Computed values

crystal & space group & case & method & remark & result & experiment \\
\hline
TiPtRu$_2$ & P2$_1$/m & - & GGA-PBEsol & - & DOS within ~0.2 eV of E$_F$ 0.975 states/eV per atom & - \\
SnTe$_3$ & P4/nmm & - & r2SCAN-L & - & theoretical VBM–CBM gap 0.00 eV & - \\
MgMn$_3$Se$_2$Te$_2$ & P3m1 & at the lattice parameters of MgZn$_3$Se$_2$Te$_2$ & GGA-PBEsol & - & magnetization M 1.84 μ_B/atom & - \\
MoNi$_5$ & P-62m & - & GGA-PBEsol & - & formation energy -0.07 eV/atom & - \\
V2FeIr9 & P4/mmm & - & GGA-PBEsol & not the ground state & atomic volume 13.6 A^3/atom & - \\
Mg$_3$ZnGe$_8$O$_{20}$ & Pm & - & GGA-PBEsol & - & formation energy -1.93 eV/atom & - \\
Pb$_2$Cd$_2$SSe$_3$ & Cm & at 3 GPa & PET-MAD-S 1.6+D3(BJ) (machine-learned potential) & - & atomic volume 23.8 A^3/atom & - \\
Tl$_3$SbBr$_6$ & Fm-3m & - & PET-OMat-S (machine-learned potential) & - & formation energy -0.84 eV/atom & - \\
hexagonal ε-NbN & - & - & DFT-LDA & doubtful: it includes the strain energy of another functional's geometry & formation energy -1.39 eV/atom & NbN (phase not stated): formation enthalpy -59 kcal/mol (298 K) \\
InAlB$_2$P$_4$ & I-42m & - & MACE-MPA-0 (machine-learned potential) & - & arithmetic mean of the Voigt and Reuss shear moduli 33.67 GPa; Hill Young's modulus E$_H$ 88.47 GPa; second-order elastic constant C$_{11}$ 96.37 GPa; second-order elastic constant C$_{12}$ 58.60 GPa; second-order elastic constant C$_{13}$ 67.58 GPa; second-order elastic constant C$_{33}$ 157.2 GPa & - \\
W$_2$CrTe$_4$Se$_2$ & P3m1 & ferromagnetic (10-10) sheets with alternating magnetization & r2SCAN+rVV10 & - & magnetization M 0.00 μ_B/atom & - \\
Ca$_2$CdCuO$_4$ & Cmmm & - & SevenNet-l3i5 (machine-learned potential) & - & arithmetic mean of the Voigt and Reuss shear moduli 40.81 GPa; Hill Young's modulus E$_H$ 108.5 GPa; ν$_H$ 0.330; longitudinal acoustic velocity (polycrystalline average) 5.689 km s⁻¹; speed of sound (shear waves, polycrystal) 2.868 km s⁻¹; elastic Debye temperature θ$_D$ 403.2 K & - \\
SbSe2 & C2/m & - & PET-OMAD-S+D3(BJ) (machine-learned potential) & - & atomic volume 24.3 A^3/atom & - \\
MoGeO$_2$ & P3m1 & - & rev-vdW-DF2 & - & power reflection coefficient at 589 nm 74.58 %; real part of the complex refractive index at 589 nm 1.298; k (589 nm) 3.892; real part of the complex refractive index at 193 nm 2.196; k (193 nm) 1.445 & - \\
Pt2NiAgCu8 & P2/m & - & GGA-PBEsol & - & DOS within ~0.4 eV of E$_F$ 0.581 states/eV per atom & - \\
NpAlGa & P6/mmm & P6/mmm atomic arrangement with 40% mixed pairs & DFT-LDA & - & atomic volume 17.3 A^3/atom & - \\